HfSiC<sub>2</sub> in P-4m2, tetragonal, neutral interstitial Li atom, 32-atom supercell, elemental reference states | TPSS (remark: doubtful: it includes the strain energy of another functional's geometry) | formation energy -0.1 eV
HfZrMo<sub>4</sub>O<sub>16</sub> in C2/m, monoclinic | PET-MAD-S 1.6+D3(BJ) (machine-learned potential) | transverse speed of sound in a polycrystal 2.432 km/s | elastic Debye temperature 325.5 K
AuCuSn<sub>2</sub> in P1, triclinic, neutral Cu interstitial, 24 atoms per supercell | WC | density of states within about 0.4 eV of the Fermi level 0.364 states/eV per atom
ScZr<sub>2</sub>Rh<sub>4</sub>Zn in R-3m, rhombohedral | r2SCAN | lattice constant a 4.508 Å | lattice constant c 22.19 Å
ScTlGeBr6 in P312, (11-20)-oriented surface, d_slab = 10.5 Å | HSE06 | electron affinity 3.2 eV
GaVO4 in Pnc2 | r2SCAN | lattice constant a 4.766 Å | lattice constant b 4.408 Å | lattice constant c 5.573 Å
Ti<sub>2</sub>VTa<sub>3</sub>Ge<sub>3</sub> in Amm2, orthorhombic | MACE-MPA-0 (machine-learned potential) | shear modulus (Hill average) 94.12 GPa | Young's modulus (Hill average) 242.5 GPa | highest zone-centre vibration of the computed cell 316.9 cm⁻¹ | energy of mixing from TiTaGe and VTaGe in the P-62m structure 1.940 meV/atom | Poisson's ratio (Hill average) 0.288 | longitudinal speed of sound in a polycrystal 5.473 km/s
NiSe<sub>2</sub>V<sub>2</sub>O<sub>10</sub> in P-1, triclinic | HSE06 | calculated widest gap near the Fermi level 3.299 eV | calculated gap between filled and empty levels 3.299 eV | largest spin moment on one atom 1.758 μB
Sc<sub>6</sub>PtBi<sub>2</sub> in P31m, trigonal, neutral Pt interstitial, 27 atoms per supercell | HSE06 | density of states within about 0.4 eV of the Fermi level 0.663 states/eV per atom
Sr<sub>4</sub>AgAu<sub>3</sub>Bi<sub>4</sub> in P-43m, cubic | SevenNet-l3i5 (machine-learned potential) | volume 31 Å³/atom
Cd2HgS2Se in Imm2, Cl substituting for Se, 1 in 5 | HSE06 | calculated widest gap near the Fermi level 1.227 eV | calculated gap between filled and empty levels 0.000 eV
RbCo<sub>2</sub>Se<sub>2</sub> in I4/mmm, tetragonal, (101) facet, 7.4 Å thick | PBEsol | surface energy 0.6 J/m2
InGa<sub>2</sub>AlS<sub>6</sub> in C2/c, monoclinic | LDA | calculated smallest direct gap 0.950 eV
CsAg2Br3 in Cmcm, S substituting for Br (4-fold site), 1 in 12 | r2SCAN | calculated widest gap near the Fermi level 1.883 eV | calculated gap between filled and empty levels 0.308 eV
Ni<sub>2</sub>Se<sub>3</sub> in R-3c, rhombohedral, neutral Se interstitial, 30 atoms per supercell | r2SCAN | density of states within about 0.4 eV of the Fermi level 0.600 states/eV per atom
Zr<sub>6</sub>C<sub>3</sub>N<sub>2</sub> in C2/m, monoclinic, neutral N-site vacancy, 33-atom supercell, elemental reference states | PET-OMat-S (machine-learned potential) | formation energy 3.8 eV